r2SCAN meta-GGA predicts that cubic Mn4VTa [F-43m, no. 216] has a g(EF) of 0.66 per eV per atom.
r2SCAN+rVV10 gives Hg2SnI2 [Cmmm] a g(EF) of 0.071 per eV per atom.
r2SCAN meta-GGA gives orthorhombic SnAgCa3 [Cmcm, no. 63] a g(EF) of 0.39 per eV per atom.
r2SCAN meta-GGA gives CaCuGe [P-6m2] a g(EF) of 0.36 per eV per atom.
r2SCAN meta-GGA gives tetragonal Co7Hf [P4/mmm, no. 123] a g(EF) of 0.58 per eV per atom.
r2SCAN meta-GGA gives orthorhombic AlAu5Ag2 [Pbam, no. 55] a g(EF) of 0.28 per eV per atom.
r2SCAN meta-GGA predicts that tetragonal Co2ThGe2 [I4/mmm, no. 139] has a g(EF) of 0.51 per eV per atom.
r2SCAN meta-GGA gives orthorhombic Ga4AgBa3 [Pmmn, no. 59] a g(EF) of 0.33 per eV per atom.